Ti2CoAs (space group P21/m, no. 11) / r2SCAN with spin–orbit coupling / μ_orb of Co (spins ∥ [0.88 −0.55 1]): 0.023 μ_B / μ_orb of Co (spins ∥ [0.17 1 0.13]): 0.022 μ_B
tetragonal ZnGeAs2 (100)/tetragonal Si3Ge (110) [diamond structure (100)], fit 3 / r2SCAN+rVV10 with dielectric-dependent hybrid r2SCAN band edges (remark: not checked against measurements) / valence band offset Ev(film) − Ev(substrate): 0.28 eV / conduction band offset Ec(film) − Ec(substrate): 0.46 eV
Zr2Cr3Ir (space group Cmcm, no. 63) / r2SCAN with spin–orbit coupling / orbital moment of Zr for c-axis magnetisation: -0.017 μ_B / orbital moment of Ir for c-axis magnetisation: 0.005 μ_B / Zr orbital moment for magnetization along the b axis: 0.002 μ_B / Ir orbital moment for magnetization along the b axis: -0.020 μ_B
tetragonal ZrSiSe (001)/sillenite Bi12SiO20 (100) / r2SCAN+rVV10 with HSE06 band edges (remark: this method failed a lab check: a barrier's change between two metals on one substrate) / electron barrier height: 0.83 eV
CsAuSiH6 (space group P1, no. 1), 197Au nuclear gamma resonance (NGR) spectrum / DFT (r2SCAN) / Mössbauer quadrupole splitting of gold: -10.64 mm/s / principal component of the electric field gradient at the gold site: -100 ×10²¹ V/m² / η of the EFG at Au: 0.03
VCu2 (space group P6/mmm, no. 191) / DFT (r2SCAN) (remark: The state that began with all its spins parallel has lost its moments, and lies 60 meV per spin above this order in r2SCAN, which is far less than parallel spins do in the model. So its spins don't follow the model, and none of these values can be relied on) / Néel transition temperature: 588 K / largest spin-wave velocity: 300 km s⁻¹ / spin-wave velocity along the slowest direction: 84 km s⁻¹
ThIr3B2 (space group P6/mmm, no. 191), 193Ir nuclear gamma resonance (NGR) spectrum / DFT (r2SCAN) / Mössbauer quadrupole splitting of iridium: 1.76 mm/s / principal component of the electric field gradient at the iridium site: 10.2 ×10²¹ V/m²
K2IrCuH6 (space group P-3m1, no. 164) / DFT (r2SCAN) / magnitude of CQ(Ir): 6.04 MHz / highest Ir NQR frequency: 3.02 MHz
Ba2ZrTaS6 (space group P21/c, no. 14), electrons in the conduction band / r2SCAN with spin–orbit coupling (remark: The undoped crystal's own electrons and holes change the coefficient by 10 μV/K or more up to 10²¹ per cm³ at 300 K, up to 10²¹ at 600 K and up to 10²¹ at 900 K, and the second set's often at heavier doping and lower temperature too. Those values hang on the overlap, and on giving electrons and holes the same relaxation time. r2SCAN can close a real gap. HSE06 gives these bands no gap) / thermoelectric power at room temperature and a carrier density of 1e+19 cm⁻³: -9 μV/K / thermoelectric power at room temperature and a carrier density of 1e+20 cm⁻³: -9 μV/K
SrAu2F8 (space group I-4), 197Au Mössbauer spectrum / DFT (r2SCAN) / Mössbauer quadrupole splitting of gold: -1.97 mm/s / principal component of the electric field gradient at the gold site: -18.5 ×10²¹ V/m² / η of the EFG at Au: 0.20
AgPdRhO4 (space group Imma, no. 74), hole transport / HSE06 with spin–orbit coupling / highest power factor normalised by the relaxation time at room temperature: 14 ×10¹⁰ W/(m K² s) / highest power factor normalised by the relaxation time at 600 K: 27 ×10¹⁰ W/(m K² s) / highest power factor normalised by the relaxation time at 900 K: 34 ×10¹⁰ W/(m K² s)
Sr2AuSi3 (space group Fmmm, no. 69), 197Au nuclear gamma resonance (NGR) spectrum / DFT (r2SCAN) / Mössbauer quadrupole splitting of gold: 4.30 mm/s / principal component of the electric field gradient at the gold site: 40.5 ×10²¹ V/m² / η of the EFG at Au: 0.03